Simulation summary

When ErPtF7 (space group P21/c) is calculated with hybrid DFT (HSE06) (remark: 4f levels left out), the calculated minimum vertical gap between the valence and conduction bands is 4.60 eV, the calculated E_g^SOC is 4.41 eV and the calculated smallest same-k valence-to-conduction gap with SOC is 4.41 eV. We ran r2SCAN+rVV10 on C10H3Cl6NO (space group P2_1) and found that its electron effective mass m_n* (density of states) is 4.3 m0, its electron effective density of states (Nc) at 300 K is 2.2e+20 cm^-3, its energy offset of the second conduction band from the first is 0.15 eV, its effective mass of a hole (m*_h) is 5.1 m0, its DOS effective mass m*_DOS (holes) is 5.3 m0 and its N_v at 300 K is 3.1e+20 cm^-3.